Calculated properties

With r2SCAN meta-GGA, we obtain for MgZnO$_{2}$ (I4$_{1}$/amd) (ε$_{biax}$ = -2.25% in the (001) plane) a strain energy of 9.647 meV/atom and an average in-plane stress (tensile positive) of -7.517 GPa. With r2SCAN meta-GGA, we obtain for Ta8Al (I4/mmm) (-0.5% biaxial strain in the (001) plane) an average volume per atom of 17.8 Å3/atom. Calculations on Na$_{2}$Li$_{2}$Cl$_{3}$Br (P4/mmm) with LDA (VWN) yield an electron effective mass of 0.38 m₀. Calculations on chalcopyrite cadmium tin diarsenide (ε$_{biax}$ = +0.8% in the (110) plane) with DFT (PBEsol) (remark: without LO-TO splitting) yield a top zone-centre optical mode of 219 1/cm. With MN15-L, we obtain for ZnAlPSe (R3m) (ε$_{biax}$ = +1.6% in the (0001) plane) a calculated lowest direct band-gap energy E$_{dir}$ of 2.884 eV. With r2SCAN meta-GGA, we obtain for MgIn8 (I4/mmm) a heat of formation of -0.02 eV per atom. With DFT (PBEsol), we obtain for Y$_{2}$Ir$_{2}$Cu (Immm) (-4.5% uniaxial strain parallel to [010]) an average volume per atom of 18.9 Å3/atom. With LAK, we obtain for Nb$_{2}$CSb (P6$_{3}$/mmc) (with the lattice vectors of Hf$_{2}$CSb) a mean density of states in a window of roughly ±0.2 eV centred on E$_{F}$ of 0.688 states/eV per atom. Calculations on SrCuH$_{3}$ (Cmc2$_{1}$) (at 10 GPa) with r2SCAN meta-GGA yield an ε(0) of 10.4. Calculations on K$_{2}$PtSe$_{2}$ (Immm) with r²SCAN+SOC yield an average volume per atom of 27.1 Å3/atom. Calculations on CaFe$_{2}$Al$_{3}$ (P4/mmm) with r2SCAN meta-GGA yield a frequency of the lowest Γ-point optical mode (negative values denote imaginary frequencies) of 113.4 1/cm. With HSE06 hybrid DFT, we obtain for CaTiGa (P4/nmm) an average volume per atom of 23.4 Å3/atom.